Formula; Space group; System; Theory; Remark; Result; measured
indium(III) nitride; -; orientationally averaged; HSE06 (partly with r2SCAN force constants) + Boltzmann transport (3- and 4-phonon and isotope scattering); only informally compared with measurements; "phonon heat conductivity at a temperature of 200 K 231 W/(m K); phonon heat conductivity at a temperature of 300 K 132 W/(m K); phonon heat conductivity at a temperature of 400 K 90.4 W/(m K); phonon heat conductivity at a temperature of 600 K 53.6 W/(m K)"; thermal conductivity 1.2 W/(cm K)
amorphous phase of In-Ga-Zn-O with 3:1:1 cation stoichiometry; -; O atom (bonded to 1 In, 1 Ga and 1 Zn at 1.83 to 2.25 Å), pristine structure from quench run 3; r2SCAN with semicore states; "such values missed their lab check; a learned potential made the glass"; ¹⁷O NMR quadrupolar coupling parameter C_Q 3.59 MHz; -
a-Ga-Zn-O (cation ratio Ga:Zn = 1:2); -; "O atom (bonded to 4 Zn; 3.19 Å from the defect) at an O vacancy (charge 0; the missing O was bonded to 4 Zn; nearest metals Zn at 1.5 Å, Zn at 1.5 Å, Zn at 1.8 Å, Ga at 2.9 Å and Zn at 3.0 Å)"; r²SCAN; "such values missed their lab check; a learned potential made the glass"; "¹⁷O NMR quadrupolar coupling parameter C_Q -1.90 MHz; asymmetry parameter η of the electric field gradient tensor 0.56"; -
amorphous InGaZnO4 cooled from the melt at 3 K/ps; -; "O atom (bonded to 2 In, 1 Ga and 1 Zn; to 2 In and 1 Ga without the defect; 2.67 Å from the defect) at interstitial H (charge -1; as a hydroxyl; nearest metals In at 2.5 Å, In at 2.5 Å, In at 2.7 Å, Zn at 2.8 Å and Zn at 2.8 Å)"; HSE06 on r2SCAN geometries; "such values missed their lab check; a learned potential made the glass; it may ionize in a larger cell; metals trap two of the electrons, and in HSE06 such forms are almost never as stable as charge +1; includes a lasting rearrangement of the glass"; ¹⁷O NMR quadrupolar coupling parameter C_Q 4.36 MHz; -
gaseous WO(NMe2)⁺; -; singlet, cation of: (dimethylamido)oxotungsten; ωB97M-V//ωB97X-D3(BJ); "a ground state's spin is unsure; spin-contaminated"; S–T gap E_triplet − E_singlet (without ZPVE) 0.00 eV; -
gaseous WOF; -; name: fluorooxotungsten; B2GP-PLYP-D3(BJ)//ωB97X-D3(BJ); "not checked against measurements; a ground state's spin is unsure"; "adiabatic electron affinity EA_ad 1.80 eV; anion vertical detachment energy 1.93 eV"; -
platinum; No. 225; Cd on Pt's site at the top of the slip by 1/6[11-2] on (111); r²SCAN; not checked against measurements; "segregation energy at the site closest to the fault plane (negative = bound) -0.106 eV; Δγ per 1% of sites (dilute random solution estimate) -7.0 mJ/m²"; -
bare (100)-oriented TiN surface; -; recoil ejection of N from the surface, kick 50° from the outward normal at a random open azimuth to the N atom, which has 5 N-Ti bonds to the surface and is outermost, 0.71 nm² cell at 0 K; r2SCAN molecular dynamics; "not checked against measurements; it probably has to squeeze past another atom"; "threshold recoil energy 12.0 eV; ratio of the recoil energy threshold to the removal energy with atoms held fixed 1.43"; -